Within GGA-PBEsol, the step along [001] on the (110) surface of W (Im-3m) (unreconstructed, one layer high, from the vicinal (210) surface with terraces 6.7 Å wide, for the W atom with 8 neighbours within 3.28 Å) is found to have an atomic shift from the bulk-truncated position perpendicular to the vicinal plane (positive toward the vacuum) of -0.20 Å, an average change from bulk in the lengths of bonds to neighboring atoms of -3.0 % and a centre of gravity of the occupied d states referenced to the Fermi energy of -2.20 eV.
Within DD-PBE0, chlorine interstitial defect in a-Ga-Zn-O, Ga/Zn = 1/2 (at a site where it rests at charge -1 as a chloride ion, with Cl bonded to Zn at 2.23 Å, Zn at 2.55 Å, Zn at 2.76 Å, Zn at 2.85 Å, Fermi level at the conduction band minimum, against ½Cl2) (remark: a learned potential made the glass; not checked against measurements; one site in one model) is found to have a formation energy in charge state -1 of -0.99 eV.
a T-phase (P4mm) KNbO3 (001) layer between two grounded Rh (001) contacts (17 cation planes thick, ending in KO, fcc Rh strained to fit the film, abrupt single-domain model) was studied in TASK on r2SCAN+rVV10 geometries (remark: not checked against measurements; a band edge is near the Fermi level in r2SCAN+rVV10, so carriers may spill into the film), where its out-of-plane electric field in the film (negative when opposite to the polarization) equals -2.2 MV/cm.
Within HSE06 + transition-state theory with r2SCAN prefactors, vacant O site in amorphous In–Ga–Zn oxide (In:Ga:Zn = 2:1:2) (161-atom model no. 6) (remark: a learned potential made the glass; not checked against measurements; the highest saddle's energy is only estimated; corrected for the glass's own relaxation) is found to have a base-10 logarithm of the defect diffusivity in cm²/s at 300 °C, Fermi energy at the conduction band edge, with trapping at charge 0 of -16.3 and a base-10 logarithm of the defect diffusivity in cm²/s at 400 °C, Fermi energy at the conduction band edge, with trapping at charge 0 of -14.2.